Within r2SCAN+rVV10, W-site Nb (Nb_W) (site 2 of 3) in W3MoSe3Te5 in #8 (substituted fraction x = 1/6) is found to have a lattice constant a of 28.26 Å, a lattice constant b of 3.471 Å, a lattice constant c of 6.009 Å, a mean distance from the doped site to its 6 nearest neighbours of 2.702 Å and a change in volume per atom of 0.439 %.
Within DFT (PBEsol), ordered Mg2Si0.5Ge0.5 in #123 is found to have a bulk modulus of 55 GPa.
Y3AuZn2 in #123 was studied in PET-OMat-S (machine-learned potential) (remark: without LO-TO splitting), where its top optical phonon equals 148 cm⁻¹.
A neutral Ni vacancy (V_Ni) (6-fold site) in CuCo3Ni2S8 in #160 (supercell size: 28 atoms) was studied in HSEsol, where its density of states within about 0.4 eV of the Fermi level equals 0.349 states/eV per atom.
Co substituting for Pt (site 5 of 6) in Pt6Pd4Si5 in C2 (1 in 12) was studied in HSE06 hybrid DFT (remark: doubtful: it includes the strain energy of another functional's geometry), where its substitution energy equals 1.36 eV.
Within DFT (PBEsol), Sn2SSe2Te in #44 is found to have a density of states within about 0.4 eV of the Fermi level of 0.218 states/eV per atom.
Within HSE06 hybrid DFT, a neutral Sc vacancy (next to 8 Pd and 6 Sc) in Sc4IrPd3 in P4/mmm (32-atom cell, from the pure elements) (remark: doubtful: it includes the strain energy of another functional's geometry) is found to have a defect formation energy of 2.48 eV.
Within HSE06 hybrid DFT, C substituting for P in In2Ga2PAs3 in C2 (1 in 4) is found to have a theoretical widest gap near the Fermi level of 0.889 eV and a theoretical gap between filled and empty levels of 0.000 eV.
Within r2SCAN meta-GGA, Ca2LaIr in #62 is found to have an energy of formation of -0.42 eV per atom.
Within r2SCAN meta-GGA, a neutral Ir vacancy (5-fold site) in ThIr2Ge2 in P4/nmm (40-atom cell, from the pure elements) is found to have a defect formation energy of 1.96 eV.
Within HSE12s, the (001) facet of YRu4P2 in #136 (film thickness 3.7 Å) (remark: doubtful: it includes the strain energy of another functional's geometry) is found to have a surface energy of 2.28 J/m².
Within r2SCAN meta-GGA, a neutral O vacancy (next to 2 Cr and 1 Mn) in MnCr2WO8 in Cmmm (24-atom cell) (remark: not the ground state) is found to have a density of states within about 0.4 eV of the Fermi level of 0.171 states/eV per atom, a spin polarisation near the Fermi level of 96.07 %, a net spin moment of the cell of 20 μB and a largest spin moment on one atom of 3.504 μB.
Sc-site La (La_Sc) (site 2 of 5) in Mg3Sc12Zr in #123 (substituted fraction x = 1/24) was studied in HSE06 hybrid DFT, where its density of states within about 0.4 eV of the Fermi level equals 1.018 states/eV per atom.
A thin (0001)-oriented layer of Ru2IrO6 (around 8 Å thick, {111} surface in the parent cubic setting) was studied in rMS-RPBEl, where its work function equals 5.32 eV.
The (010) surface of Ca5Ag in C2/m (7.7 Å film) was studied in r2SCAN meta-GGA, where its work function equals 2.79 eV.
Mg3ZnIn4As4Se4 in #160 was studied in DFT (PBEsol), where its volume equals 26.9 Å³ per atom.
Within r2SCAN meta-GGA, Ti3Fe2Al in #123 is found to have a volume of 13.8 Å³ per atom.
CaZn4Al2 in #139 was studied in HSE06 hybrid DFT, where its density of states within about 0.4 eV of the Fermi level equals 0.342 states/eV per atom.
The (110) facet of MnRhNiGa in #216 (film thickness 6.2 Å) was studied in DFT (PBEsol), where its net moment equals 1.09 μB per atom.
Measurements on undoped SrTiO3 (cubic perovskite, Pm-3m) find a band gap of 3.2 eV. Ti-site Ni (Ni_Ti) in cubic strontium titanium trioxide in #221 (25% Ni doping) was studied in HSE06 hybrid DFT (remark: doubtful), where its theoretical widest gap near the Fermi level equals 1.848 eV and its theoretical gap between filled and empty levels equals 1.848 eV.
NaZrS2 in #166 was studied in HSE06 hybrid DFT, where its theoretical band gap equals 0.00 eV.
Within optB88-vdW, the (100) facet of PtNi3 in #139 (film thickness 9.0 Å) (remark: doubtful: it includes the strain energy of another functional's geometry) is found to have a surface energy of 2.46 J/m².
Within DFT-LDA, ordered Sn0.6Ge0.4 in #74 is found to have a density of states within about 0.4 eV of the Fermi level of 0.103 states/eV per atom.
Within OFR2, Ag3Au3Sn4Sb4 in #2 (remark: doubtful: a label or description may not fit the structure that was computed) is found to have an energy of mixing from Au3Sn2Sb2 and Ag3Sn2Sb2 in the C2/m structure of -2.528 meV/atom.
Within r2SCAN meta-GGA, the (10-10) surface of CoNiGe in P-62m (22.8 Å film) is found to have a surface energy of 1.18 J/m².
Within PET-OMat-S (machine-learned potential), Ru2CoNiGe4 in #8 is found to have a bulk modulus of 157 GPa.
Within r2SCAN+rVV10+SOC, La4PtAu2Pb in #8 (remark: doubtful: it includes the strain energy of another functional's geometry) is found to have an energy of mixing from La4Au3Pb and La4Pt3Pb in the Pmm2 structure of -0.675 meV/atom.
S-site As (As_S) (next to 1 Ti and 2 Zr) in a sheet of ordered Zr0.75Ti0.25S2 (substituted fraction x = 1/24) was studied in DFT (PBEsol), where its work function equals 6.16 eV.
Within r2SCAN meta-GGA, In3AsSb2 in P-4m2 is found to have a lattice constant a of 4.542 Å and a lattice constant c of 19.16 Å.
Ge substituting for Al (12-fold site) in TiPtAl5 in P4/mmm (1 in 20) was studied in mBEEF, where its substitution energy equals 0.66 eV.
The (11-20) facet of Li2MgZnN2 in #160 (film thickness 6.9 Å) was studied in HSE06 hybrid DFT, where its ionization potential equals 3.80 eV.
A neutral Mn vacancy (V_Mn) in YMnRuC2 in #119 (pure-element reservoirs, 25-atom supercell) was studied in PET-OMat-S (machine-learned potential), where its defect formation energy equals 0.17 eV.